Task: estimate the PBE0-D3(BJ)//ωB97X-D3(BJ) result for the gas-phase dissociation SnH(SiH3) → SnH + SiH3 (remark: not checked against measurements).
Answer: energy required to break the bond at T = 0 K 2.16 eV

Q: What does r²SCAN-D4//ωB97X-D3(BJ) give for the gas-phase dissociation AlPhCl → AlCl + Ph (remark: not checked against measurements)?
A: The energy required to break the bond at T = 0 K is 2.00 eV.

Task: estimate the PBE0-D3(BJ)//ωB97X-D3(BJ) result for the gas-phase dissociation Zn(tBu)2 → Zn(tBu) + tBu (remark: not checked against measurements).
Answer: energy required to break the bond at T = 0 K 2.18 eV

Q: What does r²SCAN-D4//ωB97X-D3(BJ) give for H atom loss from gaseous SiH<sub>2</sub>F to form SiHF (remark: not checked against measurements)?
A: The energy required to break the bond at T = 0 K is 2.73 eV.

Task: estimate the ωB97M-V//ωB97X-D3(BJ) result for the gas-phase dissociation n-C6H14 → nBu + C2H5 (parent molecule: hexane) (remark: not checked against measurements).
Answer: energy required to break the bond at T = 0 K 3.72 eV

Q: What does ωB97M-V//ωB97X-D3(BJ) give for the gas-phase dissociation ZrCl(OMe) → Zr(OMe) + Cl (remark: not checked against measurements; a ground state's spin is unsure)?
A: The energy required to break the bond at T = 0 K is 5.08 eV.

Q: What does B2GP-PLYP-D3(BJ)//ωB97X-D3(BJ) give for the gas-phase dissociation AlCl3(thf) → AlCl3 + THF (thf: tetrahydrofuran) (remark: not checked against measurements)?
A: The energy required to break the bond at T = 0 K is 1.65 eV.

Task: estimate the ωB97M-V//ωB97X-D3(BJ) result for the gas-phase dissociation MoCl5(SMe2) → MoCl5 + Me2S (remark: not checked against measurements).
Answer: energy required to break the bond at T = 0 K 0.83 eV

Q: What does PBE0-D3(BJ)//ωB97X-D3(BJ) give for H atom loss from gaseous AsH<sub>2</sub>Cl to form AsHCl (remark: not checked against measurements)?
A: The energy required to break the bond at T = 0 K is 2.84 eV.

Q: What does r²SCAN-D4//ωB97X-D3(BJ) give for the gas-phase dissociation tBuCOOH → tBu + HOCO (parent molecule: pivalic acid) (remark: not checked against measurements)?
A: The energy required to break the bond at T = 0 K is 3.46 eV.

Task: estimate the CCSD(T)//ωB97X-D3(BJ) result for F atom loss from gaseous GeH<sub>2</sub>FCl to form GeH<sub>2</sub>Cl (remark: not checked against measurements).
Answer: energy required to break the bond at T = 0 K 5.44 eV

Q: What does r²SCAN-D4//ωB97X-D3(BJ) give for Cl atom loss from gaseous ZrCl<sub>3</sub>(OCH<sub>2</sub>CF<sub>3</sub>) to form ZrCl<sub>2</sub>(OCH<sub>2</sub>CF<sub>3</sub>) (remark: not checked against measurements)?
A: The energy required to break the bond at T = 0 K is 5.00 eV.

Q: What does ωB97M-V//ωB97X-D3(BJ) give for Cl atom loss from gaseous SiCl(OSiH<sub>3</sub>) to form Si(OSiH<sub>3</sub>) (remark: not checked against measurements)?
A: The energy required to break the bond at T = 0 K is 4.76 eV.

Task: estimate the B2GP-PLYP-D3(BJ)//ωB97X-D3(BJ) result for the gas-phase dissociation W(NtBu)2(NMe2)2 → W(NtBu)2(NMe2) + NMe2 (remark: not checked against measurements).
Answer: energy required to break the bond at T = 0 K 3.88 eV

Task: estimate the CCSD(T)//ωB97X-D3(BJ) result for bond scission in a free SiF<sub>3</sub>(SH) molecule to form SiF<sub>3</sub> and SH (remark: not checked against measurements).
Answer: energy required to break the bond at T = 0 K 4.15 eV

Q: What does r²SCAN-D4//ωB97X-D3(BJ) give for the gas-phase dissociation dmap → CH2NMe2 + MeCHO (parent molecule: 1-dimethylamino-2-propoxyl radical) (remark: not checked against measurements)?
A: The energy required to break the bond at T = 0 K is 0.18 eV.

Q: What does PBE0-D3(BJ)//ωB97X-D3(BJ) give for the gas-phase dissociation [AlI3]2 → AlI3 + AlI3 (remark: not checked against measurements)?
A: The energy required to break the bond at T = 0 K is 1.24 eV.

Task: estimate the B2GP-PLYP-D3(BJ)//ωB97X-D3(BJ) result for the gas-phase dissociation Ru(CO)2(PH3) → Ru(CO)2 + PH3 (remark: not checked against measurements).
Answer: energy required to break the bond at T = 0 K 1.58 eV

Q: What does PBE0-D3(BJ)//ωB97X-D3(BJ) give for the gas-phase dissociation hfac → CF3C(O)CHCO + CF3 (parent molecule: the neutral radical of the hexafluoroacetylacetonato ligand) (remark: not checked against measurements)?
A: The energy required to break the bond at T = 0 K is 0.92 eV.

Q: What does B2GP-PLYP-D3(BJ)//ωB97X-D3(BJ) give for the gas-phase dissociation HfCl3(NHMe) → HfCl2(NHMe) + Cl (remark: not checked against measurements)?
A: The energy required to break the bond at T = 0 K is 5.34 eV.

Task: estimate the CCSD(T)//ωB97X-D3(BJ) result for the gas-phase dissociation Si(allyl)Cl3 → SiCl3 + allyl (remark: not checked against measurements).
Answer: energy required to break the bond at T = 0 K 3.36 eV

Task: estimate the r²SCAN-D4//ωB97X-D3(BJ) result for the gas-phase dissociation HtBu-amd → (CH3)2CNC(CH3)NHC(CH3)3 + CH3 (parent molecule: N,N'-di-tert-butylacetamidine) (remark: not checked against measurements).
Answer: energy required to break the bond at T = 0 K 2.67 eV

Task: estimate the PBE0-D3(BJ)//ωB97X-D3(BJ) result for the gas-phase dissociation Si(NMe2)3(NEtMe) → Si(NMe2)2(NEtMe) + NMe2 (remark: not checked against measurements).
Answer: energy required to break the bond at T = 0 K 4.01 eV

Q: What does r²SCAN-D4//ωB97X-D3(BJ) give for the gas-phase dissociation AlH3(NHMe2) → AlH3 + HNMe2 (remark: not checked against measurements)?
A: The energy required to break the bond at T = 0 K is 1.40 eV.